First-principles data

compound, symmetry, functional, result
Ca2IrSn2, C2/m, DFT-r2SCAN, plasma frequency ω_p 3.33 eV; root-mean-square Fermi velocity 4.51 ×10⁵ m/s; ρ_0 × λ 21.9 ×10⁻¹⁶ Ω m²; lowest Drude plasma frequency 2.28 eV; maximum plasma frequency 4.34 eV; ρλ product along the best axis 13.7 ×10⁻¹⁶ Ω m²
MgAu2Ga, P63/mmc, DFT-r2SCAN, plasma frequency ω_p 6.44 eV; root-mean-square Fermi velocity 11.7 ×10⁵ m/s; ρ_0 × λ 14.3 ×10⁻¹⁶ Ω m²; lowest Drude plasma frequency 4.25 eV; maximum plasma frequency 7.30 eV; ρλ product along the best axis 11.5 ×10⁻¹⁶ Ω m²
La2Ga3Ge, Pmm2, DFT-r2SCAN, plasma frequency ω_p 3.53 eV; root-mean-square Fermi velocity 5.38 ×10⁵ m/s; ρ_0 × λ 22.2 ×10⁻¹⁶ Ω m²; lowest Drude plasma frequency 3.10 eV; maximum plasma frequency 3.90 eV; ρλ product along the best axis 18.3 ×10⁻¹⁶ Ω m²
Y3RuSe, P21/m, r2SCAN+rVV10, plasma frequency ω_p 1.69 eV; root-mean-square Fermi velocity 2.03 ×10⁵ m/s; ρ_0 × λ 40.7 ×10⁻¹⁶ Ω m²; lowest Drude plasma frequency 1.33 eV; maximum plasma frequency 1.94 eV; ρλ product along the best axis 33.0 ×10⁻¹⁶ Ω m²
Ti2CrCo, P4/mmm, DFT-r2SCAN, plasma frequency ω_p 4.79 eV; root-mean-square Fermi velocity 3.78 ×10⁵ m/s; ρ_0 × λ 8.99 ×10⁻¹⁶ Ω m²; lowest Drude plasma frequency 4.63 eV; maximum plasma frequency 5.10 eV; ρλ product along the best axis 8.04 ×10⁻¹⁶ Ω m²
Ca2IrZn6, P-3m1, DFT-r2SCAN, plasma frequency ω_p 4.57 eV; root-mean-square Fermi velocity 6.54 ×10⁵ m/s; ρ_0 × λ 16.2 ×10⁻¹⁶ Ω m²; lowest Drude plasma frequency 4.45 eV; maximum plasma frequency 4.79 eV; ρλ product along the best axis 15.2 ×10⁻¹⁶ Ω m²
YCoCuSi2, I-4m2, DFT-r2SCAN, plasma frequency ω_p 4.55 eV; root-mean-square Fermi velocity 6.22 ×10⁵ m/s; ρ_0 × λ 16.4 ×10⁻¹⁶ Ω m²; lowest Drude plasma frequency 4.27 eV; maximum plasma frequency 5.06 eV; ρλ product along the best axis 13.3 ×10⁻¹⁶ Ω m²
Zr3RuS6, R-3, DFT-r2SCAN, plasma frequency ω_p 2.46 eV; root-mean-square Fermi velocity 3.16 ×10⁵ m/s; ρ_0 × λ 26.8 ×10⁻¹⁶ Ω m²; lowest Drude plasma frequency 1.88 eV; maximum plasma frequency 2.71 eV; ρλ product along the best axis 22.5 ×10⁻¹⁶ Ω m²
Sr3Mg2Sn9, Immm, DFT-r2SCAN, plasma frequency ω_p 3.86 eV; root-mean-square Fermi velocity 6.15 ×10⁵ m/s; ρ_0 × λ 22.1 ×10⁻¹⁶ Ω m²; lowest Drude plasma frequency 3.42 eV; maximum plasma frequency 4.43 eV; ρλ product along the best axis 18.7 ×10⁻¹⁶ Ω m²
SrPdZn2, R3m, DFT-r2SCAN, plasma frequency ω_p 5.64 eV; root-mean-square Fermi velocity 7.66 ×10⁵ m/s; ρ_0 × λ 13.0 ×10⁻¹⁶ Ω m²; lowest Drude plasma frequency 3.27 eV; maximum plasma frequency 6.51 eV; ρλ product along the best axis 10.3 ×10⁻¹⁶ Ω m²
YPd2Zn, Pmmn, DFT-r2SCAN, plasma frequency ω_p 5.16 eV; root-mean-square Fermi velocity 7.12 ×10⁵ m/s; ρ_0 × λ 13.6 ×10⁻¹⁶ Ω m²; lowest Drude plasma frequency 4.13 eV; maximum plasma frequency 6.12 eV; ρλ product along the best axis 10.4 ×10⁻¹⁶ Ω m²
La4IrPtSe2, P2/m, r2SCAN+rVV10, plasma frequency ω_p 2.96 eV; root-mean-square Fermi velocity 3.53 ×10⁵ m/s; ρ_0 × λ 22.4 ×10⁻¹⁶ Ω m²; lowest Drude plasma frequency 2.57 eV; maximum plasma frequency 3.29 eV; ρλ product along the best axis 19.3 ×10⁻¹⁶ Ω m²
NbPt12Al3, P4/mmm, DFT-r2SCAN, plasma frequency ω_p 2.85 eV; root-mean-square Fermi velocity 3.22 ×10⁵ m/s; ρ_0 × λ 21.6 ×10⁻¹⁶ Ω m²; lowest Drude plasma frequency 2.49 eV; maximum plasma frequency 3.01 eV; ρλ product along the best axis 19.3 ×10⁻¹⁶ Ω m²
CaAgAuAl2, Imm2, DFT-r2SCAN, plasma frequency ω_p 6.21 eV; root-mean-square Fermi velocity 8.22 ×10⁵ m/s; ρ_0 × λ 11.0 ×10⁻¹⁶ Ω m²; lowest Drude plasma frequency 5.46 eV; maximum plasma frequency 6.78 eV; ρλ product along the best axis 9.47 ×10⁻¹⁶ Ω m²
ScFe2Al4, I4/mmm, DFT-r2SCAN, plasma frequency ω_p 2.33 eV; root-mean-square Fermi velocity 2.38 ×10⁵ m/s; ρ_0 × λ 25.1 ×10⁻¹⁶ Ω m²; lowest Drude plasma frequency 1.97 eV; maximum plasma frequency 2.50 eV; ρλ product along the best axis 22.4 ×10⁻¹⁶ Ω m²
MnFePt6, P4/mmm, DFT-r2SCAN, plasma frequency ω_p 5.60 eV; root-mean-square Fermi velocity 5.41 ×10⁵ m/s; ρ_0 × λ 9.79 ×10⁻¹⁶ Ω m²; lowest Drude plasma frequency 5.42 eV; maximum plasma frequency 5.69 eV; ρλ product along the best axis 9.42 ×10⁻¹⁶ Ω m²
VCrP, Ima2, DFT-r2SCAN, plasma frequency ω_p 1.68 eV; root-mean-square Fermi velocity 1.59 ×10⁵ m/s; ρ_0 × λ 30.5 ×10⁻¹⁶ Ω m²; lowest Drude plasma frequency 1.44 eV; maximum plasma frequency 1.89 eV; ρλ product along the best axis 23.9 ×10⁻¹⁶ Ω m²
Ti2CoNiRh2Al2, P-4m2, DFT-r2SCAN, plasma frequency ω_p 3.51 eV; root-mean-square Fermi velocity 3.43 ×10⁵ m/s; ρ_0 × λ 14.1 ×10⁻¹⁶ Ω m²; lowest Drude plasma frequency 3.50 eV; maximum plasma frequency 3.54 eV; ρλ product along the best axis 14.0 ×10⁻¹⁶ Ω m²
Ba2Mg5In3, Ibam, DFT-r2SCAN, plasma frequency ω_p 2.73 eV; root-mean-square Fermi velocity 3.83 ×10⁵ m/s; ρ_0 × λ 28.0 ×10⁻¹⁶ Ω m²; lowest Drude plasma frequency 2.25 eV; maximum plasma frequency 2.94 eV; ρλ product along the best axis 24.3 ×10⁻¹⁶ Ω m²
Pd4Pt5Cu, P4/mmm, DFT-r2SCAN, plasma frequency ω_p 6.31 eV; root-mean-square Fermi velocity 3.86 ×10⁵ m/s; ρ_0 × λ 6.11 ×10⁻¹⁶ Ω m²; lowest Drude plasma frequency 5.50 eV; maximum plasma frequency 6.68 eV; ρλ product along the best axis 5.38 ×10⁻¹⁶ Ω m²
BaMg4Zn4, P42/nmc, DFT-r2SCAN, plasma frequency ω_p 3.82 eV; root-mean-square Fermi velocity 5.12 ×10⁵ m/s; ρ_0 × λ 19.1 ×10⁻¹⁶ Ω m²; lowest Drude plasma frequency 3.34 eV; maximum plasma frequency 4.04 eV; ρλ product along the best axis 17.3 ×10⁻¹⁶ Ω m²
Y2MoRu3, R-3m, DFT-r2SCAN, plasma frequency ω_p 4.68 eV; root-mean-square Fermi velocity 4.83 ×10⁵ m/s; ρ_0 × λ 11.8 ×10⁻¹⁶ Ω m²; lowest Drude plasma frequency 4.32 eV; maximum plasma frequency 5.32 eV; ρλ product along the best axis 9.75 ×10⁻¹⁶ Ω m²
CaAg3Zn8, P3m1, DFT-r2SCAN, plasma frequency ω_p 4.25 eV; root-mean-square Fermi velocity 6.94 ×10⁵ m/s; ρ_0 × λ 20.4 ×10⁻¹⁶ Ω m²; lowest Drude plasma frequency 4.08 eV; maximum plasma frequency 4.55 eV; ρλ product along the best axis 18.1 ×10⁻¹⁶ Ω m²
CsCl-type YbRh, -, DFT-r2SCAN, plasma frequency ω_p 4.87 eV; root-mean-square Fermi velocity 2.91 ×10⁵ m/s; ρ_0 × λ 10.3 ×10⁻¹⁶ Ω m²; spin polarization of the current 49 %